DFT results

Q: What does DFT (r2SCAN) give for a Ga atom (neighbours O at 1.79, 1.83 and 1.88 Å; H at 1.57 Å; nearest metal Ga at 3.00 Å; 1.57 Å from the defect) at interstitial H (charge -1; as H on metal; nearest metals Ga at 1.6 Å, In at 2.3 Å, Zn at 2.7 Å, Ga at 3.0 Å and Ga at 3.0 Å) in amorphous InGaZnO4 of low density (4.75 g/cm³) (remark: not checked against measurements; a learned potential made the glass; usually not the lowest form at this charge; includes a lasting rearrangement of the glass; without the cell's charged background, about 0.2 eV higher per unit of positive charge; with the core hole its sign may differ)?
A: The initial-state Ga 1s binding-energy shift (relative to its element's mean in the defect-free film) is -0.30 eV and the initial-state Ga 1s binding-energy shift (relative to the same atom without the defect) is -0.30 eV.

Task: estimate the PBEsol on rescaled r2SCAN geometries result for N trapped at a vacancy of Si in TiSi2 (space group Fddd) (N next to 1 Si and 3 Ti, including the vacancy's formation, N taken from N2 gas, removed Si referred to the pure element) (remark: not checked against measurements).
Answer: solution energy (without zero-point energy) 2.15 eV and solution energy (with zero-point energy from r2SCAN) 2.16 eV

Task: estimate the PBEsol on r2SCAN geometries result for Na on Ti's site in amorphous Ti42C17N41 (mean over sites) (remark: not checked against measurements; a learned potential made the glass; only 2 sites gave a value; sites were chosen for an easy hop of the host's atom).
Answer: binding energy to a neighbouring Ti vacancy (positive if they attract) 0.57 eV

Q: What does r2SCAN on r2SCAN+rVV10 geometries give for a polar o-phase (Pca21) Hf₀.₅Zr₀.₅O₂ (001) film with 6 layers of metal ions and vacuum on both sides (polar axis c, Hf and Zr in alternate planes, with 1 × (F⁻ added on the positive face and H⁺ added on the negative face) per 26 Å² cell) (remark: not checked against measurements)?
A: The surface energy (mean of both faces, relative to the crystal and free HF at 0 K) is 1.19 J/m², the energy relative to the bulk monoclinic (P21/c) phase and free HF at 0 K is 381.4 meV per cation and the energy of the crystal that it was cut from relative to the bulk monoclinic (P21/c) phase is 55.3 meV per cation.

Q: What does r2SCAN-D4/SMD//B3LYP-D4 give for the hydrolysis of Si(NH₂)₃-OSiH₃ (a SiON cluster model) at the Si-O bond by liquid water (3 further explicit waters, in pure water, associative path) (remark: this method missed its lab check)?
A: The Gibbs energy of the reactant complex relative to the separated reactants (25 °C) is 5.9 kJ/mol, the Gibbs energy of the first transition state relative to the separated reactants (Si-O forms and H transfer, 25 °C) is 56.0 kJ/mol, the Gibbs energy of the first intermediate relative to the separated reactants (adduct, 25 °C) is 56.4 kJ/mol, the Gibbs energy of the second intermediate relative to the separated reactants (adduct, 25 °C) is -19.0 kJ/mol, the Gibbs energy of the third transition state relative to the separated reactants (H transfer, 25 °C) is -4.0 kJ/mol and the Gibbs energy of the third intermediate relative to the separated reactants (adduct, 25 °C) is -19.7 kJ/mol.

Q: What does ωB97X-D3(BJ) give for gaseous Mo(OMe)4⁺ (doublet, cation of: tetramethoxomolybdenum)?
A: The shortest Mo-O distance (center to ligand) is 1.805 Å, the longest Mo-O distance (center to ligand) is 1.827 Å, the smallest O-Mo-O angle is 103 degrees and the largest O-Mo-O angle is 114 degrees.

Task: estimate the PBE0-D3(BJ)//ωB97X-D3(BJ) result for the gas-phase DEA pathway from HfH₃(SH) to the fragment anion SH⁻ and its neutral counterpart HfH₃ (remark: not checked against measurements).
Answer: thermochemical threshold energy at 0 K 2.09 eV

Task: estimate the ωB97M-V//r2SCAN+rVV10 result for Al(iBu)3 adsorbed on α-cristobalite SiO2(101) with 4.9 single silanols per nm² (coverage 0.61 per nm², intact) (remark: the same calculation in r2SCAN+rVV10 missed its lab check).
Answer: adsorption energy (negative if bound) -1.47 eV

Task: estimate the optB88-vdW//r2SCAN+rVV10 result for the reaction [C4H9S]* + Mo(cht)(CO)3 → [C4H9S]Mo(cht)(CO)2* + CO (Mo(cht)(CO)3 = tricarbonyl(cycloheptatriene)molybdenum) at a full inhibitor layer of butanethiol (bound by BuSH → C4H9S* + ½ H2; 5.9 per nm²) on clean molybdenum (110) surface (1.54 nm² cell) (remark: not checked against measurements; the separated products may be too high).
Answer: reaction energy (from the separated reactants to the separated products) 2.83 eV

Task: estimate the one-shot HSE06 on r2SCAN+rVV10 orbitals and geometries result for an unsupported (0001) slab of corundum-type α-Ga₂O₃ (space group R3̄c) containing 8 cation layers (indexed on a 5.0 × 5.0 × 13.4 Å cell, bare) (remark: not checked against measurements; the k-mesh can miss a band edge).
Answer: electron affinity (from the bulk band edge, mean of both faces) 3.39 eV

Task: estimate the harmonic transition-state theory on RPBE//rev-vdW-DF2 result for the reaction NH3* + Cl* → NH2* + HCl* on Al-terminated Al3Ti(110).
Answer: log10 of the backward rate constant in s⁻¹ (300 °C, per site at unit coverages) 7.7

Task: estimate the RPBE-D3//r2SCAN+rVV10 result for SiH2(NEt2)2 adsorbed on fluorinated α-Al2O3(0001), with 15.3 bridging F per nm² (coverage 0.73 per nm², intact) (remark: not checked against measurements).
Answer: adsorption energy (negative if bound) -0.57 eV

Task: estimate the r2SCAN+rVV10 result for (0001)-oriented β-Si₃N₄ whose surface, originally holding 6.0 F and 6.0 NH per nm², has lost 4.0 N/nm² and gained 3 F for every N lost (1.50 nm² cell) (remark: a rebuilt layer, which a real surface needn't reach).
Answer: highest occupied level of the slab's upper half (relative to vacuum) -7.53 eV and lowest unoccupied level of the slab's upper half (relative to vacuum) -2.02 eV

Q: What does r2SCAN+SOC + Boltzmann transport give for Ca₂MgPd₂ (space group #71) (remark: the same calculation in r2SCAN missed its lab check)?
A: The phonon-limited resistivity at 673 K (along a) is 14.2 μΩ cm, the phonon-limited resistivity at 673 K (along b) is 17.0 μΩ cm, the phonon-limited resistivity at 673 K (along c) is 21.0 μΩ cm and the phonon-limited resistivity at 673 K (averaged over directions) is 17.0 μΩ cm.

Q: What does DFT (r2SCAN) give for Ir-substituting Mn at the [001] symmetric tilt Σ5 (310) grain boundary in CsCl-type IrAl (substituting for Ir 2.1 Å from the boundary plane, one solute atom per 0.85 nm²) (remark: not checked against measurements)?
A: The segregation energy from a substitutional site in bulk IrAl (negative if bound) is 0.44 eV.

Task: estimate the LAK on r2SCAN geometries result for a Zn atom (bonded to 4 O; 3.91 Å from the defect) at an O vacancy holding two H (charge +2; as one H on metal and a hydroxyl; the missing O was bonded to 1 In, 1 Ga and 2 Zn; nearest metals Ga at 1.9 Å, Zn at 2.0 Å, Zn at 2.2 Å, In at 3.1 Å and Ga at 3.5 Å) in amorphous 1:3:6 indium-gallium-zinc oxide (remark: such values missed their lab check; a learned potential made the glass).
Answer: quadrupole coupling C_Q of ⁶⁷Zn 18.8 MHz

Q: What does PBE0-D3(BJ) on r2SCAN+rVV10 geometries give for one Xe atom in hydrogenated amorphous silicon carbide (SiC:H) with 42% H (modelled as Si40C44H60) (at one cell's bottleneck, centred 1.45 Å from the nearest atom of the undisturbed glass, closest contact Xe to H 2.53 Å) (remark: not checked against measurements; the glass is a bond-switching model)?
A: The barrier to permeation (highest point of the easiest path through the glass, relative to the free gas) is 1.87 eV and the barrier to diffusion (highest point of the easiest path through the glass, relative to the lowest site) is 1.91 eV.

Task: estimate the DFT (r2SCAN) result for an isolated Ta adatom on C40-type TaSi₂(101̄0) with Si termination (top atoms shifted to the lowest form found in the cut's own cell) (remark: this method missed its lab check on pure metals' adatoms; its lowest form is Ta on Si's site plus Si adatom; a lower path may exist; may not be converged with the cell's size; uses lower magnetic states in which it wasn't relaxed; this form of the face wouldn't be stable in equilibrium).
Answer: migration barrier (along [010]) 1.51 eV, activation energy of diffusion, formation plus migration (along [010], stoichiometric crystal at 300 °C) 3.23 eV and saddle-point energy relative to the unreconstructed defect (along [010]) 0.95 eV

Q: What does rev-vdW-DF2 give for the band of the Si-H stretch of SiH2 bonded to Cl and Si (2 modes per cell) at the reacting site after the step SiH3Cl(g) → SiH2Cl* + H* (at the two atoms of one dimer (bare Si and bare Si)) on silicon (001) (clean, 2x1 reconstruction) (2.4 nm² cell) (remark: the product may have lower forms)?
A: The harmonic wavenumber (intensity-weighted mean) is 2123 cm-1.

Q: What does hybrid DFT (HSE06) give for an O atom (bonded to 3 Al at 1.75 to 1.87 Å; 3.0 Å from the defect's centre; 3.4 Å into the amorphous Al2O3 from the interface) at an O vacancy (charge +2; 5.4 Å into the amorphous Al2O3 from the interface) in a stack of amorphous Al₂O₃ layer on beta-Ga₂O₃(2̄01) (remark: one small model of the interface; the glass has partly ordered; includes a wider rearrangement of the stack; atoms move off their sites)?
A: The intrinsic-atomic-orbital (IAO) charge of O (ground state) is -0.90 e.

Task: estimate the r2SCAN+rVV10 result for a C atom (bonded to O and Co, and to Ni of the surface; one of 2 alike) of intact adsorbed CoCp(CO)2 on pristine NiAl (110) facet (coverage 1.08 per nm²).
Answer: bond length C-O 1.18 Å, bond length C-Co 1.89 Å, bond length C-Ni (to the surface) 1.87 Å and height above the adsorbate-free surface's top heavy atom 1.9 Å

Task: estimate the ωB97M-V/SMD//B3LYP-D4 with 12 explicit outer waters result for aqueous [Y(HO2)3(H2O)3] (roughly capped square antiprismatic, singlet, ligand bound by 3 O and 3 OH, protonated at coordinated O ×3; ligand, in any protonation state: peroxide).
Answer: total intrinsic atomic orbital charge on the outer waters 0.04 e

Task: estimate the B3LYP-D4/C-PCM result for the third transition state in the aqueous cleavage of the Si-O bond of Si(OH)2F-OSiH3 (a cluster model of SiO2) by acid hydrolysis with H3O⁺ (3 further explicit waters, etchant at 1 mol/L, associative path; at this point: Si-O breaks).
Answer: Si-O distance (bond to the leaving group) 2.251 Å and magnitude of the imaginary frequency 156 cm-1

Q: What does PBE0-D3(BJ)//ωB97X-D3(BJ) give for the gas-phase electron–CoOBr collision process yielding the CoBr⁺ fragment ion, a neutral O atom and 2 free electrons (remark: not checked against measurements)?
A: The thermochemical threshold energy at 0 K is 12.54 eV.